Simulation summary

Compound & Space group & Case & Theory & Result & experiment \\
\hline
ScZnInO4 & R3m & - & HSE06 & calculated maximum bandgap in the neighbourhood of the Fermi energy 3.282 eV; calculated HOMO-LUMO gap 3.282 eV & - \\
wurtzite AlN (112̄0) surface & - & 9.4 Å thick & LAK & E_vac − E_CBM 2.58 eV & AlN (P63mc): electron affinity = 1.9 eV \\